- Ni2Ga in P63/mmc: the RPA on the bulk modulus (on r2SCAN's orbitals) bulk modulus in the random-phase approximation 170 GPa
- tetragonal LaNiAs₂ in I4̄m2: the RPA on the bulk modulus (on r2SCAN's orbitals) bulk modulus in the random-phase approximation 100.3 GPa